With r²SCAN+rVV10//rev-vdW-DF2, we obtain for NO* + * → N* + O* on Rh(211), with * a surface site (remark: the same calculation in rev-vdW-DF2 missed its lab check; the slab's lower magnetic state isn't used) an energy barrier for the surface reaction from the adsorbed initial state of 0.46 eV. With rev-vdW-DF2, we obtain for the reaction Ru(PhEt)* → Ru* + PhEt* on Ru(0001) (PhEt: ethylbenzene) (remark: this method missed its lab check; DFT didn't follow the whole path) an energy barrier for the surface reaction from the adsorbed initial state of 0.77 eV. With r²SCAN+rVV10//rev-vdW-DF2, we obtain for the reaction MoHCp(CO)2* → MoCp(CO)2* + H* on Mo(110) (remark: the same calculation in rev-vdW-DF2 missed its lab check) an energy barrier for the surface reaction from the adsorbed initial state of 0.08 eV.